1. strontium gold aluminum oxide (Sr₆AuAl₇O₁₆) (I4̄2d, tetragonal): DFT-r2SCAN calculated band gap 3.01 eV
2. cesium manganese chromium fluoride (CsMnCrF₇) (C2, monoclinic), anion: F: r2SCAN+U energy of hydrolysis to HF 0.24 eV per H₂O
3. tungsten oxide (WO₃) (P2/c, monoclinic), (011) facet: DFT-r2SCAN surface energy 0.47 J/m²
4. lithium manganese fluoride (LiMnF₃) (P3c1, trigonal): r2SCAN+U formation energy -2.99 eV per atom